First-principles data

At the r2SCAN level, a N(Ga) center in α-gallium mononitride (net spin 1 μB at charge -1 and 2 μB at charge -2) (remark: the spin is unsure) shows a mass-weighted lattice relaxation ΔQ between the -1 and -2 charge states of 1.44 amu^½ Å and a largest atomic displacement between the -1 and -2 charge states of 0.15 Å. According to r2SCAN, a Ni(Ge) center in germanium-I (net spin 2 μB at charge 0 and 1 μB at charge -1) (remark: the spin is unsure) has a mass-weighted lattice relaxation ΔQ between the 0 and -1 charge states of 2.98 amu^½ Å and a largest atomic displacement between the 0 and -1 charge states of 0.15 Å. According to HSE06, O vacancy near the amorphous HfO2/amorphous InGaZnO4 interface (1.4 Å into the amorphous InGaZnO4 from interface 1, at a site bonded to 1 Ga + 2 Zn) (remark: one site in one model; one charge is only metastable; the glass itself may hold the carrier; includes a wider rearrangement of the stack; the carrier is trapped on other atoms nearby; not converged with the cell's size; a lower structure may be missing; this method missed its lab check; includes rebonding) has a 1D configuration coordinate offset ΔQ, charge states +2/0 of 28.0 amu^½ Å. At the HSE06 level, C occupying one Si site near the interface between (1-100)-oriented 4H-SiC and its SiO2 overlayer (1.1 Å into the 4H-SiC from interface 1, at a site bonded to 3 C + 1 O) (remark: one site in one model; includes a wider rearrangement of the stack; its rebonding leaves an atom further out short of a bond; this method missed its lab check; includes rebonding) shows a 1D configuration coordinate offset ΔQ, charge states +2/0 of 11.6 amu^½ Å. According to DD-r2SCAN, a H(i) center in alpha-aluminum(III) oxide (net spin 0 μB at charge +1 and 1 μB at charge 0) (remark: one charge is never the lowest (negative U)) has a mass-weighted lattice relaxation ΔQ between the +1 and 0 charge states of 2.19 amu^½ Å and a largest atomic displacement between the +1 and 0 charge states of 1.00 Å. At the r2SCAN level, the (Si(N) + V(N)) complex in β-trisilicon tetranitride (on the N site with 3 Si neighbours at a mean 1.73 Å and the N site with 3 Si neighbours at a mean 1.74 Å, net spin 0 μB at charge +2 and 1 μB at charge +1, in a metastable form at charge +1) shows a mass-weighted lattice relaxation ΔQ between the +2 and +1 charge states of 2.10 amu^½ Å and a largest atomic displacement between the +2 and +1 charge states of 0.24 Å. According to r2SCAN, a W(Hf) center in hafnium zirconate (HfZrO4) (space group Pc, No. 7) (net spin 2 μB at charge -2 and 1 μB at charge -3) (remark: one charge is never the lowest (negative U)) has a mass-weighted lattice relaxation ΔQ between the -2 and -3 charge states of 7.40 amu^½ Å and a largest atomic displacement between the -2 and -3 charge states of 0.41 Å. At the HSE06 level, O vacancy near the amorphous SiO2/amorphous InGaZnO4 interface (5.6 Å into the amorphous SiO2 from interface 1, at a site bonded to 2 Si) (remark: one site in one model; one charge is only metastable; not converged with the cell's size; this method missed its lab check; includes rebonding) shows a 1D configuration coordinate offset ΔQ, charge states +1/0 of 18.6 amu^½ Å. At the HSE06 level, the (H(i) + H(i)) complex in monoclinic hafnium(IV) oxide (space group P2_1/c, No. 14) (net spin 1 μB at charge -1 and 0 μB at charge -2, in a metastable form at charge -1) (remark: one charge is never the lowest (negative U); it has rearranged away from the named sites; the pair isn't bound at some charges) shows a mass-weighted lattice relaxation ΔQ between the -1 and -2 charge states of 3.64 amu^½ Å and a largest atomic displacement between the -1 and -2 charge states of 0.52 Å. According to DD-r2SCAN, an Ir(i) center in low quartz (silicon(IV) oxide) (net spin 0 μB at charge -1 and 1 μB at charge -2, in a metastable form at charge -2) has a mass-weighted lattice relaxation ΔQ between the -1 and -2 charge states of 11.34 amu^½ Å and a largest atomic displacement between the -1 and -2 charge states of 0.88 Å. According to HSE06, interstitial O near the interface of amorphous Al2O3 on amorphous InGaZn4O7 (2.5 Å into the amorphous InGaZn4O7 from interface 2, bonded to 3 In at charge 0, bonded to 3 In at charge -2) (remark: one site in one model; the glass itself may hold the carrier; includes a wider rearrangement of the stack; the defect moves or rebonds away from this site; not converged with the cell's size; this method missed its lab check; includes rebonding) has a 1D configuration coordinate offset ΔQ, charge states 0/-2 of 21.8 amu^½ Å. At the DD-r2SCAN level, gallium-site technetium in InGaZnO4 (space group P2/m) (no cation disorder, net spin moment per supercell 2 μB in charge state +2 and 3 μB in charge state +1) shows a mass-weighted lattice relaxation ΔQ between the +2 and +1 charge states of 2.92 amu^½ Å and a largest atomic displacement between the +2 and +1 charge states of 0.19 Å. According to HSE06, a vacant N site near the interface of SiO2 on Si3N4 (5.0 Å into the amorphous Si3N4 from interface 2, at a site bonded to 3 Si) (remark: one site in one model; this method missed its lab check; includes rebonding) has a 1D configuration coordinate offset ΔQ, charge states +1/-1 of 7.8 amu^½ Å. According to HSE06, missing O atom near the interface of a Si2N2O film on Si(001) (1.8 Å into the amorphous Si2N2O from interface 2, at a site bonded to 2 Si) (remark: one site in one model; a lower state of another sort isn't counted; this method missed its lab check; includes rebonding) has a 1D configuration coordinate offset ΔQ, charge states +1/0 of 11.7 amu^½ Å. According to DD-r2SCAN, Al on Si's site next to a vacancy of Si in diamond cubic Si (space group Fd-3m) (net spin 1 μB at charge 0 and 2 μB at charge -1) (remark: the spin is unsure) has a mass-weighted lattice relaxation ΔQ between the 0 and -1 charge states of 1.18 amu^½ Å and a largest atomic displacement between the 0 and -1 charge states of 0.12 Å. At the DD-r2SCAN level, the (V(O) + V(O)) complex in beta-gallium sesquioxide (space group C2/m, No. 12) (on the O site with 3 Ga neighbours at a mean 1.87 Å and the O site with 3 Ga neighbours at a mean 1.87 Å, net spin 1 μB at charge +1 and 0 μB at charge 0, in a metastable form at charge +1) (remark: one charge is never the lowest (negative U)) shows a mass-weighted lattice relaxation ΔQ between the +1 and 0 charge states of 3.44 amu^½ Å and a largest atomic displacement between the +1 and 0 charge states of 0.25 Å.